First-principles data

- monoclinic Eu2YTaO6 (space group P21/c): r2SCAN size of the spin moment per europium atom with spin-orbit interaction included 6.64 μB